Simulation summary

RbNa2P (Pmmn, orthorhombic) by DFT (PBEsol) (remark: without LO-TO splitting) -> highest-frequency Γ mode without LO–TO splitting 227 1/cm
C4H2N2O4 (P2_1/c, monoclinic), P = 3 GPa by rVV10 (remark: without LO-TO splitting) -> highest-frequency Γ mode without LO–TO splitting 3129 1/cm
C12H12N2Po2 (P-1, triclinic) by HSE06+D3 -> average volume per atom 12.0 Å³ per atom
ReO3-type FeF3 (Pm-3m, cubic), parallel spins by DFT-LDA -> calculated energy gap 0.00 eV
TiNb4N5 (C2/m) by PET-OMat-S (machine-learned potential) -> Hill-averaged shear modulus GH 119.6 GPa, Young's modulus E in the Hill approximation 313.1 GPa, Poisson's ratio (Hill) 0.309, aggregate compressional wave velocity VP 7.573 km s⁻¹, shear sound speed (polycrystalline) 3.984 km s⁻¹, Debye temperature from elastic wave velocities 600.3 K
ordered Si1.5Ge0.5C3 (Cm, monoclinic), -1.2% axial strain in the [100] direction by HSE06 hybrid DFT -> calculated energy gap 1.25 eV
Y5CuIn4 (P4/mmm, tetragonal) by PET-OMat-S (machine-learned potential) (remark: without LO-TO splitting) -> highest-frequency Γ mode without LO–TO splitting 146 1/cm
SnTaVS6 (P312) by rev-vdW-DF2 -> density of electronic states g(E) within roughly 0.4 eV on either side of the Fermi level 0.478 states/eV per atom, spin polarisation near the Fermi level 50.64 %, maximum atom-resolved spin moment 1.074 μB
COSe (R3m, rhombohedral), P = 1 GPa by r2SCAN+D3(BJ) -> average volume per atom 20.7 Å³ per atom
HgGa4As4Se (R3m, rhombohedral) by PET-MAD-S 1.6+D3(BJ) (machine-learned potential) -> Hill-averaged shear modulus GH 34.92 GPa, Young's modulus E in the Hill approximation 88.22 GPa, single-crystal elastic constant C11 111.5 GPa, single-crystal elastic constant C12 36.10 GPa, single-crystal elastic constant C13 32.21 GPa, single-crystal elastic constant C33 136.5 GPa
Mn2Pd5Cu (I4/mmm, tetragonal) by GAM -> total magnetic moment per atom 1.17 μB per atom
Ga2S3 (Cm), +1.6% uniaxial strain along [001], other dimensions held by r2SCAN meta-GGA -> mean nearest-neighbour distance 2.241 Å, d_min(Ga–first shell) 2.186 Å, distance from gallium to the furthest atom in its first coordination sphere 2.380 Å
SnReS4 (C2/m, monoclinic) by rVV10 -> average volume per atom 21.4 Å³ per atom
Li2HgGeS2Se2 (Fmm2, orthorhombic), +2% equibiaxial strain in (001) by DSH -> calculated direct band gap 2.509 eV
Sr2FeTaO6 (P4/mmm, tetragonal), +3% (001) biaxial strain, out-of-plane dimension fixed by v2-sregTM -> total magnetic moment per atom 0.45 μB per atom
Ag3Co3Al (R3m, rhombohedral) by r2SCAN meta-GGA -> total magnetic moment per atom 0.70 μB per atom